Calculated properties

* V8Ni [I4/mmm, tetragonal], (100) surface plane, film 17.4 angstroms in thickness: DFT (r2SCAN) (remark: doubtful: the cells may be in different spin or electronic states, so their differences needn't come from the stated change) average DOS within approximately ±0.2 eV of the Fermi level 1.202 states/eV per atom
* NbNi3 [R-3m, rhombohedral], (0001) surface plane, film 12.8 angstroms in thickness: DFT-PBEsol average DOS within approximately ±0.2 eV of the Fermi level 0.503 states/eV per atom
* zinc tungstate [P2/c, monoclinic], Zr substituting for W, substitution level 1/8: BEEF-vdW net magnetic moment of the simulation cell (spin only) 1.999 Bohr magnetons, maximum site-projected spin moment 0.268 Bohr magnetons
* RbK2H2F [I4/mmm, tetragonal], (001) surface plane, film 8.4 angstroms in thickness: DFT-PBEsol calculated energy gap 3.1 eV
* TiNiPt2Al2 [Pm, monoclinic]: DFT-PBEsol (remark: doubtful: the average over energy may be far from the value at the Fermi level itself, and can even change the other way) average DOS within approximately ±0.4 eV of the Fermi level 0.685 states/eV per atom
* Ni7Cu3 [C2/m, monoclinic]: DFT (r2SCAN) minimum atomic pair distance r_min 2.452 Å
* ordered Ta2Ga0.5Al0.5C [P-6m2, hexagonal]: hybrid DFT (HSE06) average DOS within approximately ±0.4 eV of the Fermi level 0.270 states/eV per atom
* Co4Pd [R-3m, rhombohedral], (11-20) surface plane, film 5.1 angstroms in thickness: DFT (r2SCAN) (remark: doubtful) spin polarization P close to the Fermi level -54.10 %
* VIr2Al8 [Immm, orthorhombic], (001) surface plane, film 16.6 angstroms in thickness: HISS+SOC calculated energy gap 0.0 eV
* LaPt4Ag [F-43m, cubic], Ni substituting for Pt, substitution level 1/16: hybrid DFT (HSE06) average DOS within approximately ±0.4 eV of the Fermi level 0.502 states/eV per atom
* BaOsFeO6 [P312, trigonal]: CHGNet 0.3.0 (machine-learned potential) Voigt–Reuss–Hill shear modulus 19.60 GPa, E_Hill 52.98 GPa, second-order elastic constant C11 111.7 GPa, second-order elastic constant C12 66.93 GPa, second-order elastic constant C13 44.38 GPa, second-order elastic constant C33 55.21 GPa
* KIrS2 [P-3m1, trigonal], (11-20) surface plane, film 7.3 angstroms in thickness: optB88-vdW (remark: doubtful: it includes the strain energy of another functional's geometry) surface energy γ 1.0 J m⁻²